Simulation summary

Compound	Symmetry	Method	Remark	Formation energy from the elements [eV/atom]
InAl<sub>2</sub>As<sub>3</sub> (indium aluminum arsenide)	P3m1	PET-OMAD-S+D3(BJ) (machine-learned potential)	-	-0.26
Mn<sub>2</sub>FeOsSi<sub>8</sub> (manganese iron osmium silicide)	I4/mmm	LAK	doubtful: it includes the strain energy of another functional's geometry	0.04
Cu-Pd-Au compound CuPdAu<sub>7</sub>	P312	DFT (PBEsol)	-	-0.03
Sr-Ir-Zn compound SrIrZn	P-6m2	vdW-DF	-	-0.41